[DFT (r2SCAN)] trigonal ZrW2N4 (P-3m1): shear modulus = 41 GPa, Young's modulus = 108 GPa
[r²SCAN, with independent particles] tetragonal CaSc4Rh5 (P4/mmm): film's extinction coefficient k at 193 nm = 2.54, film's refractive index n at 193 nm = 1.18, thickness for an optical density of 3 at 193 nm = 43 nm
[r²SCAN with the coupling to phonons] tetragonal NdZn2Si2 (I4/mmm): Sommerfeld coefficient γ in r2SCAN = 5.36 mJ/(mol K²)
[DFT (r2SCAN)] MoO2Cl2 (Cmc21): calculated Kane energy of the transition across the least direct gap = 0.00 eV
[r²SCAN+rVV10] Sb2Se2S (P63mc), (10-14) surface: surface energy = 0.33 J/m²
[HSE06 with spin-orbit coupling] tetragonal AgCuHgSnTe4 (I-4): separation of the Weyl points nearest the Fermi level by HSE06 = 0.00 Å⁻¹, log10 of the conduction electrons per cm³ at 300 K by HSE06 = 17.5
[DFT (r2SCAN)] trigonal Zr3RuOs2 (P-3m1): resistivity at 300 K of a square wire 8 nm wide in r2SCAN = 28.5 μΩ cm
[strained cells' levels (r²SCAN, without spin-orbit coupling)] rock-salt SrTe (Fm-3m): electrons' deformation potential = 3.7 eV